DFT results

crystal	space group	case	theory	result	measured
Sc₄MgCo₆Ge₆	Im3̄m, no. 229	-	r²SCAN	energy of formation -0.5 eV per atom	-
Li2CuGe	F-43m	-	anisotropic Eliashberg theory in PBEsol	superconducting temperature by anisotropic Eliashberg theory 0.0 K	-
YSeBr	Pmmn, no. 59	-	r²SCAN	electronic permittivity by r2SCAN 4.74	-
Zr₂PN	P6₃/mmc, no. 194	-	PBEsol, Reuss's bound at 300 K	Reuss bulk modulus at 300 K by PBEsol 190 GPa	-
zinc monoxide	F4̄3m, no. 216	-	HSE	calculated least direct gap 2.41 eV	band gap 3.27 eV (zinc blende)
GaSF	P6̄m2, no. 187	-	GGA-PBE	volume 19 Å³ per atom	-
Rb2Pt	P63/mmc	-	r2SCAN+rVV10	energy of formation 0.0 eV per atom	-
HgNiBr₄	R3̄m, no. 166	element: Ni	PBEsol+U+V	mean U by linear response 6.22 eV; mean V to the ligands by linear response 0.12 eV; d share of the valence-band top by PBEsol+U+V 0.0 %	-